1. C (Fd-3m), Zr on C's site, net spin 1 μB at charge +1 and 0 μB at charge 0: HSE06 (remark: from an extrapolated curve; such barriers missed their lab check, and real ones can be far lower) classical h⁺ capture barrier (CCD curve crossing, q_initial = 0) 0.05 eV